Formula	Symmetry	Functional	Largest sphere-integrated W moment magnitude [μ_B]
potassium sodium tungsten fluoride (KNaWF6)	P-31c	HSE06	0.95